AgGaAl5 (P4/mmm) by r²SCAN => 4d-projected local density of states at the Fermi level per eV per silver atom 0.069, 4s-projected local density of states at the Fermi level per eV per gallium atom 0.13, 4p-projected local density of states at the Fermi level per eV per gallium atom 0.25, 3p-projected local density of states at the Fermi level per eV per aluminum atom 0.32
Ba3Au3Ga2 (Cmcm) by r²SCAN => 5d-projected local density of states at the Fermi level per eV per barium atom 0.74, 5d-projected local density of states at the Fermi level per eV per gold atom 0.080, 4s-projected local density of states at the Fermi level per eV per gallium atom 0.050, 4p-projected local density of states at the Fermi level per eV per gallium atom 0.74
Y4Sc3 (C2/m) by r²SCAN => 4d-projected local density of states at the Fermi level per eV per yttrium atom 0.91, 3d-projected local density of states at the Fermi level per eV per scandium atom 1.10
V2Rh3Si (Cmmm) by r²SCAN => 3d-projected local density of states at the Fermi level per eV per vanadium atom 0.81, 4d-projected local density of states at the Fermi level per eV per rhodium atom 0.25, 3p-projected local density of states at the Fermi level per eV per silicon atom 0.089
ScZrPt2Zn2 (P-3m1) by r²SCAN => 3d-projected local density of states at the Fermi level per eV per scandium atom 0.68, 4d-projected local density of states at the Fermi level per eV per zirconium atom 0.92, 5d-projected local density of states at the Fermi level per eV per platinum atom 0.19, 3d-projected local density of states at the Fermi level per eV per zinc atom 0.008
La2ScSnC (P4/mmm) by r²SCAN => 5d-projected local density of states at the Fermi level per eV per lanthanum atom 0.78, 4f-projected local density of states at the Fermi level per eV per lanthanum atom 0.076, 3d-projected local density of states at the Fermi level per eV per scandium atom 1.07, 5s-projected local density of states at the Fermi level per eV per tin atom 0.017, 5p-projected local density of states at the Fermi level per eV per tin atom 0.087, 2p-projected local density of states at the Fermi level per eV per carbon atom 0.10
SrAg3Bi2 (C2/m) by r²SCAN+rVV10 => 4d-projected local density of states at the Fermi level per eV per strontium atom 0.17, 4d-projected local density of states at the Fermi level per eV per silver atom 0.046, 6s-projected local density of states at the Fermi level per eV per bismuth atom 0.029, 6p-projected local density of states at the Fermi level per eV per bismuth atom 0.50
ScFe6Si6 (P6/mmm) by r²SCAN => 3d-projected local density of states at the Fermi level per eV per scandium atom 0.69, 3d-projected local density of states at the Fermi level per eV per iron atom 0.51, 3p-projected local density of states at the Fermi level per eV per silicon atom 0.13